DFT results

Crystal & Case & Theory & Remark & ΔE_mix vs. isostructural 2D Sn2SSe and 2D Pb2SSe [meV/atom] \\
\hline
SnPbSSe & two-dimensional (2D) nanosheet & PET-MAD-S 1.6 (machine-learned potential) & - & -5.179 \\
Sn3PbS2Se2 & two-dimensional (2D) nanosheet & rSCAN & doubtful: it includes the strain energy of another functional's geometry & 2.472 \\